First-principles data

## Cu_Ni substitutional defect at the (101) twin boundary of MnP-type NiSi, 0.99 solute atoms per nm²
r²SCAN + Landauer transport results
remark: this method missed its lab check on pure metals' clean boundaries; a lower structure may exist; may not be converged
ΔRA relative to the clean boundary: -0.35 fΩ m²
area-normalized resistance: 1.32 fΩ m²
mean electron reflection probability: 45.2 %
Landauer conductance divided by cross-sectional area: 0.3420 ×10¹⁵ S/m²

## N segregated to the Σ17 (530)[001] symmetrical tilt grain boundary in body-centered cubic W, interstitial, 3.42 solute atoms per nm²
PBEsol + Landauer transport results
remark: the same calculation in r2SCAN missed its lab check on pure metals' clean boundaries; the solute changed the boundary's structure; the functionals differ widely on the added resistance; may not be converged
ΔRA relative to the clean boundary: 0.010 fΩ m²
area-normalized resistance: 1.41 fΩ m²
mean electron reflection probability: 56.5 %
Landauer conductance divided by cross-sectional area: 0.4006 ×10¹⁵ S/m²

## fluorite CoSi₂ Σ3 (112)[11̄0] symmetric tilt grain boundary with Mn replacing Co, 0.96 solute atoms per nm²
r²SCAN + Landauer transport results
remark: this method missed its lab check on pure metals' clean boundaries; what a magnetic solute adds depends strongly on the functional; may not be converged
ΔRA relative to the clean boundary: 0.17 fΩ m²
area-normalized resistance: 1.88 fΩ m²
mean electron reflection probability: 60.4 %
Landauer conductance divided by cross-sectional area: 0.3213 ×10¹⁵ S/m²

## Zn at the Σ5 (310)[001] symmetric tilt boundary in body-centred cubic Mo, substituting for Mo, 1.27 solute atoms per nm²
LAK + Landauer transport results
remark: the same calculation in r2SCAN missed its lab check on pure metals' clean boundaries; may not be converged
ΔRA relative to the clean boundary: 0.163 fΩ m²
area-normalized resistance: 0.866 fΩ m²
mean electron reflection probability: 50.6 %
Landauer conductance divided by cross-sectional area: 0.5842 ×10¹⁵ S/m²

## Al-site W in the Σ5 (210)/[001] symmetric tilt GB of NiAl with the CsCl structure, 2.73 solute atoms per nm²
r²SCAN + Landauer transport results
remark: this method missed its lab check on pure metals' clean boundaries; may not be converged
ΔRA relative to the clean boundary: 0.448 fΩ m²
area-normalized resistance: 1.27 fΩ m²
mean electron reflection probability: 56.3 %
Landauer conductance divided by cross-sectional area: 0.4447 ×10¹⁵ S/m²

## Co in fcc Cu (at the Σ5 (001) twist GB), substituting for Cu, 3.13 solute atoms per nm²
PBEsol + Landauer transport results
remark: the same calculation in r2SCAN missed its lab check on pure metals' clean boundaries; the functionals differ widely on the added resistance; what a magnetic solute adds depends strongly on the functional; may not be converged
ΔRA relative to the clean boundary: 0.21 fΩ m²
area-normalized resistance: 0.370 fΩ m²
mean electron reflection probability: 29.1 %
Landauer conductance divided by cross-sectional area: 0.7870 ×10¹⁵ S/m²

## Ni at the (11-21)[1-100] symmetric tilt grain boundary in hcp Ru, substituting for Ru, 4.77 solute atoms per nm²
r²SCAN + Landauer transport results
remark: this method missed its lab check on pure metals' clean boundaries; may not be converged
ΔRA relative to the clean boundary: 0.042 fΩ m²
area-normalized resistance: 0.438 fΩ m²
mean electron reflection probability: 40.7 %
Landauer conductance divided by cross-sectional area: 0.9308 ×10¹⁵ S/m²